First-principles data

crystal; symmetry; case; theory; remark; result
Hf(NO₃)₄(cr); -; molecular crystal, space group P21/c, 4 formula units per primitive cell, hypothetical packing copied from the Ti analogue; PBE0-D4//rev-vdW-DF2; "the same calculation in rev-vdW-DF2 missed its lab check on differences between like compounds; melting and decomposition are ignored"; "common logarithm of the equilibrium vapor pressure in Pa at -25 °C 1.8; common logarithm of the equilibrium vapor pressure in Pa at 25 °C 4.2; common logarithm of the equilibrium vapor pressure in Pa at 75 °C 5.9; sublimation point at 1 Torr 254 K"
clean (110) surface of molybdenum; -; "reaction [C4H7O]* + Ru(tmm)(CO)3 → [C4H7O]Ru(tmm)(CO)2* + CO (Ru(tmm)(CO)3 = tricarbonyl(trimethylenemethane)ruthenium) at a full inhibitor layer of butanal (bound by butanal → C4H7O* + ½ H2; 5.9 per nm²), 1.54 nm² cell, gas at 10 Pa"; transition-state theory on optB88-vdW//r2SCAN+rVV10; "not checked against measurements; a structure isn't fully relaxed; from a constrained structure, not a true saddle; with estimated vibrations"; log10 of the rate constant from the adsorbed state in s⁻¹ at 250 °C -34.9
an adlayer of Al(CH3) on Al-terminated Al3Ta(110); -; 1.4 nm² cell; rev-vdW-DF2; at best metastable in rev-vdW-DF2; WF at 12.9 per nm² 4.16 eV
SiHCH₃ on Si-terminated tetragonal MoSi₂(112); -; -; optB88-vdW//rev-vdW-DF2; the same calculation in rev-vdW-DF2 missed its lab check; formation energy relative to CH₄(g), SiH₄(g) and H₂(g) -0.38 eV
elemental silicon-I; -; Cu interstitial (Cuᵢ), in its lowest form at each charge; HSE06; -; "formation energy relative to the unstrained crystal at -1.5% hydrostatic volume strain, defect charge 0 45 meV; formation energy relative to the unstrained crystal at +1.5% hydrostatic volume strain, defect charge 0 -44 meV; ΔE_form (-2% biaxial strain, (001) plane, q = 0) 32 meV; change in defect formation energy at -1% strain under uniaxial stress along [110], charge state 0 10 meV; change in defect formation energy at +1% strain under uniaxial stress along [110], charge state 0 -29 meV"
rutile tin(IV) oxide; P4₂/mnm; N replacing O (N_O), in its lowest form at each charge; r²SCAN; not checked against measurements; "ε(0/−) − Ev 1.65 eV; pressure coefficient of the (0/-1) charge transition level with respect to the valence band edge 4 meV/GPa; pressure dependence of the (0/-1) level depth below EC, d(EC − ET)/dP 49 meV/GPa"
gas-phase reaction SiMe3(tBu) → SiMe3 + tBu; -; -; ωB97M(2)//PBE0-D3(BJ); -; BDE at 298 K 353.5 kJ mol⁻¹
surface reaction MoF₆(ads) → MoF₅(ads) + F(ads) on the Mo/N-terminated (001) plane of β-Mo₂N; -; -; rev-vdW-DF2; "this method missed its lab check; the barrier may be too low, as DFT didn't follow the whole path"; "forward barrier Ea,fwd, referenced to the adsorbed reactant 0.13 eV; ETS relative to the gas-phase reactant -3.71 eV"
scandium–bismuth neutral-atom pair in isolation; -; lowest electronic state found, the interaction energy over the bare nuclei's repulsion; scalar-relativistic r2SCAN; not checked against measurements; "ratio of the interatomic potential to the unscreened nuclear Coulomb repulsion at 0.3 Å 0.118; ratio of the interatomic potential to the unscreened nuclear Coulomb repulsion at 0.35 Å 0.0921; ratio of the interatomic potential to the unscreened nuclear Coulomb repulsion at 0.4 Å 0.0724; ratio of the interatomic potential to the unscreened nuclear Coulomb repulsion at 0.45 Å 0.0578; ratio of the interatomic potential to the unscreened nuclear Coulomb repulsion at 0.5 Å 0.0470; ratio of the interatomic potential to the unscreened nuclear Coulomb repulsion at 0.6 Å 0.0318"
fluorine substituting for oxygen in amorphous indium gallium zinc oxide (In:Ga:Zn = 1:1:4); -; at an O site originally bonded to Ga at 1.82 Å, Zn at 1.90 Å, Zn at 1.94 Å; HSE06; "a learned potential made the glass; not checked against measurements; one site in one model"; Ec − ε(+/−) -0.38 eV
alpha-germanium(II) telluride; R3m; Zr replacing Ge (Zr_Ge); HSE06; "not converged with the cell's size; spin-orbit coupling matters here, and is left out; a less sure level; less sure for a partly filled d or f shell; a charge may not be stable; this method missed its lab check"; "ε(2+/+) − Ev 0.44 eV; Ec − ε(2+/+) 0.29 eV; ε(+/0) − Ev 0.48 eV; Ec − ε(+/0) 0.25 eV"
the gas-phase reaction GaH2(NEtMe) → GaH(NEtMe) + H; -; -; a collision-limit estimate on ωB97M(2)//PBE0-D3(BJ); not checked against measurements; "upper limit of log10 k∞ (k∞ in s⁻¹) at 200 °C -21.6; upper limit of log10 k∞ (k∞ in s⁻¹) at 300 °C -14.9; upper limit of log10 k∞ (k∞ in s⁻¹) at 400 °C -10.2"
amorphous SiO₂ with 4.1 OH/nm²; -; band of the antisymmetric Si-O stretch of O bonded to two Si (one mode per cell) at the reacting site after the step O-H* + SiPh(OMe)3 → O-SiPh(OMe)2* + MeOH, 1.5 nm² cell; rev-vdW-DF2; "such values missed their lab check in r2SCAN+rVV10; one small patch, and a learned potential made the glass; the product may have lower forms"; ω_harm 981 cm^-1
a free-standing (11-20) film of 10 cation layers cut from wurtzite (P63mc) GaN; -; with 3 H2O taken up on each face per 29 Å² cell; r2SCAN+rVV10; "the same calculation in HSE06 missed its lab check; some molecules are loosely bound and turn easily; sensitive to the arrangement of H; the k-mesh can miss a band edge"; "E_vac − E_VBM(bulk) on the side with the higher vacuum level 5.88 eV; bulk-referenced ionization potential on the side with the lower vacuum level 5.77 eV"
gas-phase dissociative ionization e⁻ + C6F12O → i-C3F7 + CF3CF2CO⁺ + 2 e⁻; -; parent molecule: perfluoro(2-methyl-3-pentanone); ωB97M-V//ωB97X-D3(BJ); -; thermochemical threshold Eth(0 K) 11.76 eV
near-interface oxygen vacancy in a-Al₂O₃/a-InGa₃Zn₂O₈; -; 0.4 Å into the amorphous Al2O3 from interface 2, total charge 0, reaction: among the atoms of the O vacancy + H2, a step that breaks Ga-H, Zn-O, Zn-O, O-Al and O-H and forms Ga-H, Zn-O, Zn-O, O-Al, Al-H, Al-O and Al-H; r²SCAN; "one path at one site in one model; a more direct path may be much lower; only H's modes are counted, with one too many at the saddle; not checked against measurements"; "ΔZPE of the forward barrier for H -0.116 eV; ZPE correction to Ea,fwd with D in place of H -0.082 eV; ΔZPE of the reverse barrier with hydrogen -0.039 eV; zero-point energy correction to the reverse barrier for deuterium -0.027 eV; ZPE correction to the reaction energy (H) -0.077 eV; ZPE correction to the reaction energy (D) -0.054 eV"